With r²SCAN, we obtain for Ag incorporated on the Ni sublattice in Zr₂Ir₂CoNiAl₂ (space group P4̄m2, no. 115) (1-in-4 replacement) a DOS within ~0.4 eV of EF of 0.431 states/eV per atom, a spin polarization ratio near the Fermi energy of 35.09 % and a largest single-site spin moment (m_max) of 1.511 Bohr magnetons.

Calculations on Co₂PtNi₄ (space group Imm2, no. 44) with GGA-PBEsol yield a unit-cell edge length a of 2.539 angstrom, a b-axis lattice constant of 3.497 angstrom, a cell parameter along the c axis of 17.63 angstrom, a calculated density of 11.62 g cm⁻³, an average nearest-neighbor distance of 2.428 angstrom and a minimum interatomic distance of 2.395 angstrom.

With SCAN+rVV10, we obtain for a (110)-oriented film of TiTaMnIr (approximately 9 Å thick) (remark: doubtful) a largest single-site spin moment (m_max) of 2.016 Bohr magnetons.

With HSE, we obtain for a neutral Sc vacancy defect in Sc₂Fe₃Ir (space group R3̄m, no. 166) (24-atom supercell) a DOS within ~0.4 eV of EF of 0.447 states/eV per atom, a spin polarization ratio near the Fermi energy of -38.76 %, a cell spin magnetic moment of 29.67 Bohr magnetons and a largest single-site spin moment (m_max) of 3.120 Bohr magnetons.

Calculations on Co₂NiCu₃ (space group P3m1, no. 156) with vdW-DF-cx (remark: doubtful: the cells may be in different spin or electronic states, so their differences needn't come from the stated change) yield a spin polarization ratio near the Fermi energy of -47.44 %.

Calculations on a (1 1 0)-oriented surface of Rh₂ZnGe (space group Fm3̄m, no. 225) (8.4 Å thick) with HSE yield a calculated electronic band gap of 0.00 eV.

Calculations on a (1 0 0)-oriented surface of Ta₂Mo₉ (space group P1̄, no. 2) (15.5 Å thick) with HISS+SOC yield a calculated electronic band gap of 0.00 eV.

With GGA-PBEsol, we obtain for a (101̄1)-oriented surface of Nb₇Rh₆ (space group R3̄m, no. 166) (8.9 Å thick) a DOS within ~0.2 eV of EF of 1.167 states/eV per atom.